Simulation summary

According to DFT-r2SCAN, La2URu2 [P4/mbm] has a magnetic moment per atom of 0.00 μB/atom.

At the DFT-r2SCAN level, ordered NaBr₀.₅Cl₀.₅ [P4/mmm] shows a magnetic moment per atom of 0.00 μB/atom.

According to DFT-r2SCAN, intermetallic TbMgGa₃ [Cmcm] (remark: 4f moments left out) has a magnetic moment per atom of 0.00 μB/atom.

According to r²SCAN+rVV10, Na3AsS3 [P213] has a magnetic moment per atom of 0.00 μB/atom.

At the DFT-PBEsol level, Heusler InAu₂Pr (remark: 4f moments left out) shows a magnetic moment per atom of 0.00 μB/atom.

At the DFT-r2SCAN level, FeMn₈Sr₈Na₇H₄₈ [P1] (remark: the magnetic order is undecided) shows a magnetic moment per atom of 0.21 μB/atom.

At the DFT-r2SCAN level, hexagonal SnNi₃ shows a magnetic moment per atom of 0.00 μB/atom.

According to HSE06+D3, Pt₄Te₃I₄ [P-1] has a magnetic moment per atom of 0.00 μB/atom.

At the DFT-r2SCAN level, intermetallic La₂MgRu₂ [P4/mbm] shows a magnetic moment per atom of 0.00 μB/atom.

At the r²SCAN+rVV10 level, tantalum rhodium telluride (TaRhTe₄) [Pmn2₁] shows a magnetic moment per atom of 0.00 μB/atom.

At the DFT-r2SCAN level, Ag3Rh2IrS6 [C2/m] shows a magnetic moment per atom of 0.00 μB/atom.

According to DFT-r2SCAN, Ag2BeSiS4 [I-4] has a magnetic moment per atom of 0.00 μB/atom.

At the r²SCAN0 level, magnesium titanium oxide (Mg₃₁TiO₃₂) [Pm-3m] (remark: the magnetic order is undecided) shows a magnetic moment per atom of 0.03 μB/atom.

According to r²SCAN+rVV10, barium cerium iodide (BaCeI₆) [P-31c] has a magnetic moment per atom of 0.00 μB/atom.

At the DFT-r2SCAN level, lanthanum titanium germanide (LaTiGe) [P4/nmm] shows a magnetic moment per atom of 0.00 μB/atom.

At the DFT-r2SCAN level, lutetium zirconium titanium oxide (Lu₁₆Zr₁₅TiO₅₆) [Cm] shows a magnetic moment per atom of 0.00 μB/atom.

According to DFT-r2SCAN, Fe2Pt [I4/mmm] has a magnetic moment per atom of 2.14 μB/atom.

According to r²SCAN+U, VCrLaCaO₆ [Pc] has a magnetic moment per atom of 0.00 μB/atom.

At the r²SCAN+U level, Na₂FeSO₄F₃ [P2₁/m] shows a magnetic moment per atom of 0.00 μB/atom.

At the DFT-r2SCAN level, Sc₄SeS₂ [R-3m] shows a magnetic moment per atom of 0.00 μB/atom.

According to DFT-r2SCAN, strontium iridium aluminum silicide (SrIrAl₄Si₂) [P4/mmm] has a magnetic moment per atom of 0.00 μB/atom.

At the DFT-r2SCAN level, La2MgO2Se2 [P42/nmc] shows a magnetic moment per atom of 0.00 μB/atom.

At the DFT-r2SCAN level, intermetallic Ni₃RhGa₄ [R3] shows a magnetic moment per atom of 0.00 μB/atom.

According to DFT-PBEsol, hafnium niobium carbide (HfNbC₂) [R-3m] has a magnetic moment per atom of 0.00 μB/atom.